Within r2SCAN+rVV10, Ba2SmInTe5 (Cmc21) is found to have an electron mass (along a) of 0.15 m_e, an electron mass (along c) of 0.26 m_e and an electron mass (along b) of 1.0 m_e. ErPaMoO6 (P42nm) was studied in r²SCAN, where its site moments without 4f moments (Pa) equals 0.08 μB and its site moments without 4f moments (Mo) equals 1.04 μB. Within r2SCAN shifted to the HSE06 gap, La5Gd3O12 (P1) is found to have a refractive index at long wavelengths of 1.95, an electronic permittivity of 3.81, a refractive index at 589 nm of 1.99, a birefringence at long wavelengths of 0.003, a birefringence at 589 nm of 0.004 and a Abbe number of 38. Within r2SCAN+rVV10, C18H6F10 (P-1) is found to have a distance to the next valence band of 0.91 eV. Within r2SCAN+rVV10, CuIrTe4 (C2/m) is found to have a width of hyperbolic range of 0.00 eV and a mean interband ε2 from 800 to 2500 nm of 38. La8RhIr3Au4 (R-3m) was studied in r²SCAN, where its volume equals 28 Å³/atom. Within r2SCAN shifted to the HSE06 gap, KTlZrF6 (P-31c) is found to have a refractive index at long wavelengths of 1.53, an electronic permittivity of 2.34, a refractive index at 589 nm of 1.55, a birefringence at long wavelengths of 0.012, a birefringence at 589 nm of 0.010 and a Abbe number of 46. Within r²SCAN, Ba5Pt2O9(O2) (C2/c) is found to have a magnetic moment of 0.0 μB/atom. Within r²SCAN, Ru2Rh3Pt (Cmcm) is found to have an absorption of a small sphere in water (400 to 700 nm) of 6.6 μm²/μm³ and an absorption of a small sphere in water (700 to 1350 nm) of 1.4 μm²/μm³. Sr2YUS6 (P21/c) was studied in r2SCAN+rVV10, where its computed least direct gap equals 1.41 eV and its computed band gap with spin-orbit coupling equals 1.19 eV. Within HSE, Ac2PH2Cl (P-3m1) is found to have a computed least direct gap of 2.23 eV, a computed band gap with spin-orbit coupling of 2.22 eV and a computed least direct gap with spin-orbit coupling of 2.22 eV. Zr4Ni2Ga5 (P2/m) was studied in r²SCAN, where its field gradient Vzz (Ni) equals 6.04 ×10²¹ V/m², its field gradient's asymmetry (Ni) equals 0.50, its quadrupole coupling size (Ni) equals 23.7 MHz and its highest NQR line (Ni) equals 12.3 MHz. CeZnF6 (R-3) was studied in r²SCAN, where its energy above hull equals 37 meV/atom, its cohesive energy equals 4.76 eV/atom and its density equals 4.26 g/cm³. Within r²SCAN, V5MoCr4 (P4/mmm) (remark: metallic, and in good metals electrons carry most of the heat) is found to have a bulk over shear modulus of 2.24, a longitudinal sound speed of 5.71 km/s, a transverse sound speed of 3.02 km/s, a mean sound speed of 3.38 km/s, a Debye temperature of 427 K and a minimum lattice thermal conductivity of 1.2 W/(m K). Within r²SCAN, Sn-119 Mossbauer data on Sc6In5Sn (Immm) is found to have an isomer shift against CaSnO3 or SnO2 (Sn) of 1.82 mm/s, a quadrupole splitting (Sn) of 1.32 mm/s, a field gradient Vzz (Sn) of -15.9 ×10²¹ V/m² and a field gradient's asymmetry (Sn) of 0.04. Within r²SCAN, NbNi9Si2 (P4/mmm) is found to have a formation energy of -0.4 eV/atom.